We ran DFT (PBEsol) on interstitial B at the (110) twin boundary in MnP-type NiSi (1.47 solute atoms per nm²) (remark: not checked against measurements) and found that its segregation energy at the most favorable site relative to the corresponding bulk NiSi site, negative if segregating is -0.37 eV.